Calculations on MnFe2Ga3(010) surface (space group C2/m, monoclinic) with DFT-r2SCAN yield a surface energy of 1.5 J/m².
With r2SCAN+rVV10, we obtain for the (001) surface of Hf2ZrGeO8 (space group I-42m) a surface energy of 1.6 J/m².
Calculations on the (111) surface of kieserite (MgSO4·H2O) with r2SCAN+rVV10 yield a surface energy of 0.7 J/m².
Calculations on Cs2TeO4(100) surface (space group Pnma, orthorhombic) with DFT-r2SCAN yield a surface energy of 0.2 J/m².
Calculations on MgScCrS4(110) surface (space group Imma, orthorhombic) with DFT-r2SCAN yield a surface energy of 0.6 J/m².
Calculations on Ti5Sn3O(11-22) surface (space group P6_3/mcm, hexagonal) with DFT-r2SCAN yield a surface energy of 1.3 J/m².
Calculations on LiAgAl2Se4(100) surface (space group I-4, tetragonal) with DFT-r2SCAN yield a surface energy of 0.6 J/m².
With DFT-r2SCAN, we obtain for the (011) surface of Mg3(BO3)2 (space group Pnnm) a surface energy of 0.9 J/m².
With DFT-r2SCAN, we obtain for the (010) surface of Zr2Rh5Ga (space group Pbam) a surface energy of 2.3 J/m².
Calculations on FeB-type TiB(001) surface with DFT-r2SCAN yield a surface energy of 3.0 J/m².
With DFT-r2SCAN, we obtain for KBPO4F(100) surface (space group Cc, monoclinic) a surface energy of 0.7 J/m².
With DFT-r2SCAN, we obtain for LaCo4B(11-22) surface (space group P6/mmm, hexagonal) a surface energy of 1.7 J/m².
With DFT-r2SCAN, we obtain for Sr3SbBO3(11-28) surface (space group P6_3/mmc, hexagonal) a surface energy of 0.8 J/m².
Calculations on LiCu2PS4(112) surface (space group I-42m, tetragonal) with DFT-r2SCAN yield a surface energy of 0.4 J/m².
With DFT-r2SCAN, we obtain for the (110) surface of RaF2 (space group Fm-3m) a surface energy of 0.4 J/m².
Calculations on NaSrPS4(10-1) surface (space group P2_1/m, monoclinic) with r2SCAN+rVV10 yield a surface energy of 0.3 J/m².
Calculations on DyTi2Ga4(110) surface (space group I4/mmm, tetragonal) with DFT-r2SCAN yield a surface energy of 1.5 J/m².
Calculations on K3AlO3(110) surface (space group C2/m, monoclinic) with DFT-r2SCAN yield a surface energy of 0.5 J/m².
Calculations on SrCu6As4(20-21) surface (space group P-6m2, hexagonal) with DFT-r2SCAN yield a surface energy of 0.5 J/m².
With DFT-r2SCAN, we obtain for w-BN(21-30) surface (space group P6_3mc, hexagonal) a surface energy of 2.3 J/m².
With DFT-r2SCAN, we obtain for Eu2ZnGe3(10-14) surface (space group P6_3/mmc, hexagonal) a surface energy of 0.8 J/m².
Calculations on LiCo5S8(210) surface (space group F-43m, cubic) with DFT-r2SCAN yield a surface energy of 0.8 J/m².
With DFT-r2SCAN, we obtain for Ba2H3I(10-11) surface (space group P-3m1, trigonal) (remark: may be polar) a surface energy of 0.5 J/m².
Calculations on the (100) surface of MgAl2S4 (space group Fd-3m) with DFT-r2SCAN (remark: may be polar) yield a surface energy of 0.9 J/m².